DFT (r2SCAN) predicts that interstitial Li in monoclinic HfO2 [P21/c] (charge +1) has a net atomic charge from Bader analysis for one Hf atom 2.6 Å from the center of the defect of 2.63 e, a net atomic charge from Bader analysis for one Hf atom 2.8 Å from the center of the defect of 2.63 e, a net atomic charge from Bader analysis for one O atom 2.8 Å from the center of the defect of -1.36 e, a net atomic charge from Bader analysis for one O atom 2.9 Å from the center of the defect of -1.36 e, a net atomic charge from Bader analysis for one Hf atom 2.9 Å from the center of the defect of 2.65 e and a net atomic charge from Bader analysis for one Hf atom 3.0 Å from the center of the defect of 2.65 e.